{"compound": "amorphous multicomponent oxide with In, Ga and Zn cations in a mole ratio of 5:1:3", "system": "Zn atom (bonded to 4 O; 3.93 Å from the defect) at an O vacancy holding one H (charge -1; as H on metal; the missing O was bonded to 2 In and 2 Zn; nearest metals In at 1.6 Å, In at 2.0 Å, Zn at 2.1 Å, Zn at 3.2 Å and Zn at 3.5 Å)", "method": "r²SCAN", "remark": "such values missed their lab check; a learned potential made the glass; metals trap two of the electrons, and in HSE06 such forms are almost never as stable as charge +1", "C_Q (e²qQ/h) of ⁶⁷Zn [MHz]": 27.5, "asymmetry parameter of the nuclear quadrupole interaction": 0.80}
{"compound": "the reaction CH3CHCH2* → CH2CHCH2* + H* on Si-terminated PtSi(011) (axes b < a < c) precovered with 15.8 Si per nm²", "system": "1.58 nm² cell", "method": "harmonic transition-state theory on rev-vdW-DF2", "remark": "this method missed its lab check on clean surfaces' barriers; the barrier may be too high, as the path starts above the reactants' lowest state; the surface itself rearranges; the search may have missed a lower arrangement of the layer", "log10 of the fraction of gas-phase collisions with the surface that lead to reaction at 300 °C": -4.8}
{"compound": "amorphous InGaZnO4 surface at a coverage of 6.9 OH per nm²", "system": "O atom (in C8H20N2OTa; bonded to H and Ta, and to Ga of the surface) of the adsorbed product of the step O-Ta(NtBu)(NEt2)2* + H2O → O-Ta(NtBu)(NEt2)(OH)* + HNEt2 (earlier: Ta(NtBu)(NEt2)3 binds at O-H and loses NEt2 as HNEt2), coverage 0.86 per nm²", "method": "HSE06 ΔSCF on r²SCAN+rVV10 geometries", "remark": "its lab check passed, but had no case like this; one small patch, and a learned potential made the glass; the surface is metastable, as it has a lower form; the product may have lower forms", "O 1s binding energy (referenced to the vacuum level of the adsorbate-free surface, calibrated to one measured line) [eV]": 536.88, "O 1s binding energy shift relative to the substrate peak [eV]": 2.34}
{"compound": "zinc blende Zn0.67Mg0.33O with Sc on 12.5% of the cation sites and compensating vacancies on 6.25% of the cation sites", "system": "stress-free, one quasi-random Zn23Mg16Sc6O48 cell", "method": "HSE06 on r²SCAN+rVV10 geometries", "remark": "not checked against measurements", "ΔE vs. wurtzite (B4) [meV per formula unit]": 20.9}
{"compound": "TiSi2", "space_group": "Cmcm", "system": "interstitial Br, most stable site, Br takes a site of Si and pushes that atom out, Br next to 6 Ti and 7 Si, host Si displaced off the lattice sites", "method": "r²SCAN", "Bader charge on Br [e]": -0.78, "Br Bader volume [Å³]": 20.0}
{"compound": "clean (0001) surface of ruthenium", "system": "band of the antisymmetric Ru-C stretch of CH bonded to two C and Ru (mixed with the skeletal bend at CH bonded to two C and Ru; 2 modes per cell) at the reacting site after the step RuCp2 → C10H9Ru* + H* (RuCp2 dissociates at a C-H bond of a ring), 1.0 nm² cell", "method": "GGA-PBEsol", "remark": "such values missed their lab check in r2SCAN+rVV10; the product may have lower forms", "harmonic band position averaged over modes with intensities as weights [cm-1]": 412}
{"compound": "GeSe2 glass", "system": "reaction Ge-Se + H2S → Ge-SH + H-Se of one molecule with one Ge-Se bond, at one 2.4 Å bond picked for a low transition state, with the attacked Ge bonded to 4 Se, and the leaving Se to 2 Ge at an angle of 81° to the bond", "method": "r²SCAN+rVV10", "remark": "barely checked against measurements; a learned potential made the glass; probably about 0.2 eV too low, to judge by coupled cluster on molecules", "transition-state energy relative to the gas-phase molecule and pristine glass [eV]": 0.62, "barrier height from the molecule's lowest-energy configuration adjacent to the bond [eV]": 1.05}
{"compound": "reaction Ir(acac)(CO)2* → Ir(acac)(CO)* + CO* on Ir(211) precovered with 1.6 acac per nm²", "system": "1.82 nm² cell, acac: acetylacetonate", "method": "rev-vdW-DF2", "remark": "this method missed its lab check on clean surfaces' barriers; the layer has a lower arrangement that the search missed; the layer rearranges into a higher form than its reference, and a lower one may exist; the search may have missed a lower arrangement of the layer", "saddle-point energy with respect to the gaseous reactant [eV]": -3.41, "ETS(covered) − ETS(clean), both relative to the gas phase [eV]": 0.92}